Calculated properties

* CuSiO3 (space group Pmma): MACE-MPA-0 (machine-learned potential) (remark: not the ground state; doubtful: it includes the strain energy of another functional's geometry) ΔE_f -1.96 eV per atom